Compound	Space group	System	Theory	Remark	Result
(10-10) Cu$_{4}$Hf$_{3}$Si$_{2}$ surface	P-62m	10.8 Å film	HSE06 hybrid DFT	-	density of electronic states g(E) within roughly 0.2 eV on either side of the Fermi level 0.358 states/eV per atom
Al$_{3}$NiIr$_{2}$Y$_{3}$	P31m	$\mathrm{Va_{Y}}^{0}$, 27-atom cell	vdW-DF-cx	-	density of electronic states g(E) within roughly 0.4 eV on either side of the Fermi level 0.620 states/eV per atom
Li$_{3}$PTe$_{2}$Se$_{2}$	Pc	-	r2SCAN meta-GGA	-	heat of formation -0.7 eV per atom
SnLa$_{2}$I$_{2}$	R-3m	$\mathrm{Sr_{La}}$, 1 in 14	r2SCAN+D3(BJ)	-	computed largest gap near E$_{F}$ 0.433 eV; computed HOMO-LUMO energy gap ΔE$_{HL}$ 0.000 eV
Ta5Ti2C7	R-3m	Si substituting for C (site 1 of 4), 4.76% Si	DFT-LDA	-	density of electronic states g(E) within roughly 0.4 eV on either side of the Fermi level 0.310 states/eV per atom
V$_{2}$Te	P4/nmm	$\mathrm{P_{Te}}$, 1 in 8	r2SCAN+SOC	doubtful: it includes the strain energy of another functional's geometry	energy of substitution -0.8 eV
In$_{7}$P$_{3}$As$_{3}$Sb	Imm2	$\mathrm{Sb_{P}}^{0}$ (site 2 of 3), 28-atom cell, from the pure elements	r2SCAN meta-GGA	-	defect formation energy 0.4 eV
Ge$_{3}$N$_{4}$	I4$_{1}$/amd	$\mathrm{Mn_{Ge}}$ (6-fold site), 1 in 12	r2SCAN meta-GGA	-	total spin moment per cell 3 Bohr magnetons; largest local magnetic moment (spin contribution) 2.945 Bohr magnetons